DFT results

Cd4HgSeTe4 (space group Cm) by DFT-HSE06 => calculated energy band gap 1.00 eV
Pb3Sn2SeTe4 (space group Imm2) by DFT-PBEsol (remark: doubtful: the gap is so narrow that the bands may be crossed or inverted) => calculated energy band gap 0.03 eV
monoclinic Sn2Zn4SiGeN8 (space group Pm) by PBE0 => calculated energy band gap 2.97 eV
monoclinic ScSe2 (space group C2/m) by DFT (LDA) => calculated energy band gap 0.00 eV